[PBEsol] orthorhombic Cu3SbTe4 (Pmn21), (110) surface, 11.1 Å slab: surface energy γ = 0.3 J/m²
[MACE-MPA-0 (machine-learned potential)] tetragonal Cu5Mo (P4/mmm), (110) surface, 5.4 Å slab: surface energy γ = 1.6 J/m²
[PBEsol] monoclinic GeMg2O8Sn2 (C2/m), (100) surface, 5.0 Å slab: surface energy γ = 0.6 J/m²
[LDA] monoclinic CoGeSc2Si (C2/m), (010) surface, 7.9 Å slab (remark: doubtful: it includes the strain energy of another functional's geometry): surface energy γ = 2.2 J/m²
[HSE06] monoclinic Ni7Pt5 (C2/m), (001) surface, 5.5 Å slab (remark: doubtful: it includes the strain energy of another functional's geometry): surface energy γ = 2.0 J/m²
[GAM] trigonal Cl6CsHgTl (P312), (11-20) surface, 13.7 Å slab (remark: doubtful: it includes the strain energy of another functional's geometry): surface energy γ = 0.1 J/m²
[PBEsol] RuIr (Pmma), (001) surface, 18.8 Å film: surface energy γ = 3.2 J/m²
[r2SCAN] rhombohedral BaGe2Ni (R-3m), (10-10) surface, 11.7 Å slab: surface energy γ = 0.9 J/m²
[r2SCAN] tetragonal In2N5Sc2Y (I4/mmm), (110) surface, 4.6 Å slab: surface energy γ = 1.0 J/m²
[r2SCAN] tetragonal BiBrSr4Te2 (I4/mmm), (100) surface, 9.9 Å slab: surface energy γ = 0.3 J/m²
[r2SCAN] rhombohedral Au3Sn3Zn (R-3), (0001) surface, 11.5 Å slab: surface energy γ = 0.3 J/m²
[r2SCAN] tetragonal GeHgK2Se4 (I-42m), (100) surface, 11.9 Å slab: surface energy γ = 0.2 J/m²